Calculated properties

When Mg5HgSTe5 (Pmm2) is calculated with HSE06 (remark: doubtful: two programs disagree under PBEsol), the cell volume per atom is 32 A^3/atom.

We ran PET-OMat-S (machine-learned potential) on CsMg3ZnNAs2 (Pmm2) and found that its cell volume per atom is 23 A^3/atom.